Computed values

Task: estimate the EAM (force field) result for AlMoCo4 (space group F-43m, cubic).
Answer: bulk modulus K 143 GPa

Q: What does r2SCAN+rVV10 give for Cr3PbP (space group P-421m) (on the lattice of Cr3SnP) (remark: doubtful)?
A: The computed VBM–CBM gap is 0.0 eV.

Q: What does PBEsol give for Ni4GeSi3 (space group R3) (-0.5% biaxial strain in the (0001) plane)?
A: The density of states within about 0.2 eV of the Fermi energy is 0.360 states/eV per atom.

Q: What does PBE+D3(BJ) give for CrVS4 (space group P-6m2, hexagonal) (+0.75% isotropic strain within the (0001) plane)?
A: The V/N is 16 A^3/atom.